Computed values

V8N (#136)
functional: optB86b-vdW
mean density of states in a window of roughly ±0.4 eV centred on EF: 1.044 states/eV per atom

CrMnSb2O8 (Cmmm)
functional: HSEsol
net magnetization: 0.58 μ_B/atom

CH7N7O4 (#7)
functional: B3LYP
theoretical direct band gap: 4.190 eV

CrWO6 (#129), P = 15 GPa
functional: DFT-r2SCAN
cell length a: 5.046 angstrom
length of lattice vector c: 7.658 angstrom
calculated density: 5.653 g cm⁻³
nearest-neighbor distance averaged over all atoms: 1.740 angstrom
minimum first-shell distance around O: 1.613 angstrom
first-shell O bond distance (max.): 1.829 angstrom

AgCuBa4Si6 (#42)
functional: AM05
mean density of states in a window of roughly ±0.4 eV centred on EF: 0.365 states/eV per atom

Lu2S2Te (#164)
functional: DFT-PBEsol
bulk modulus K: 70 GPa

PbCu2BeTe4 (#42)
functional: DFT-PBEsol
mean density of states in a window of roughly ±0.4 eV centred on EF: 0.413 states/eV per atom
ΔE relative to the I-4 configuration: -2.881 meV per atom

Ni8CoFe3 (#12)
functional: DFT-PBEsol
V/N: 10.6 Å3/atom